Computed values

Calculations on the dissociation of adsorbed N2H4 into 2 adsorbed NH2 on Rh(211) at a Cp precoverage of 1.7 nm⁻² (slab cell with a surface area of 1.78 nm²) with optB88-vdW//rev-vdW-DF2 (remark: the same calculation in rev-vdW-DF2 missed its lab check on clean surfaces' barriers; the search may have missed a lower arrangement of the layer; any barrier to entering the layer is left out) yield an energy of the transition state relative to the gas-phase reactant of -1.15 eV.